Calculated properties

| Compound | Symmetry | Case | Method | Remark | Result |
|---|---|---|---|---|---|
| hexagonal ZrIrP | P-62m | - | GGA-PBEsol | - | elastic stiffness c33 307.1 GPa; elastic stiffness c44 68.98 GPa; ν_VRH 0.346; polycrystalline longitudinal sound velocity 5.436 km/s; speed of sound (shear waves, polycrystal) 2.634 km/s; Debye temperature derived from elastic moduli 356.0 K |
| monoclinic Ga2I3Br | C2 | - | HSE06+D3(BJ) | - | volume per atom 37.4 Å³/atom |
| Rb2ThCl4IBr | Cm | - | HSE06 hybrid DFT | - | calculated minimum direct band gap 5.514 eV |
| hexagonal NbPtGe | P6_3mc | - | GGA-PBEsol | - | formation energy from the elements -0.50 eV atom⁻¹ |
| tetragonal NiGaAs | P4/nmm | - | GGA-PBEsol | without LO-TO splitting | maximum zone-center phonon frequency (no LO-TO splitting) 249 cm^-1 |
| La3Ga2 | I4/mmm | -3% biaxial strain in the (001) plane | HSEsol | doubtful: it relaxed to a cell whose proportions differ from the given one's by over 8%; without LO-TO splitting | maximum zone-center phonon frequency (no LO-TO splitting) 130 cm^-1 |
| trigonal Na2CdSTe | P3m1 | +1.12% [1-100]/[0001] shear strain | GGA-PBEsol | - | frequency of the lowest Γ-point optical mode (negative values denote imaginary frequencies) 75.23 cm^-1 |
| tetragonal Ba2SH2 | I4/mmm | - | r2SCAN meta-GGA | - | volume per atom 22.9 Å³/atom |
| monoclinic Cd2Zn | C2/m | - | HSE06 hybrid DFT | - | compression modulus 50 GPa |
| trigonal Ta2NbSi2C5 | P3m1 | - | HSE06 hybrid DFT | - | average DOS within approximately ±0.2 eV of the Fermi level 0.290 states/eV per atom |
| monoclinic PbSn2ZnSe3S | Cm | - | GGA-PBEsol | doubtful | average electron effective mass 0.37 m_0 |
| tetragonal ZrV2N | P4/nmm | - | GGA-PBEsol | - | frequency of the lowest Γ-point optical mode (negative values denote imaginary frequencies) 98.72 cm^-1 |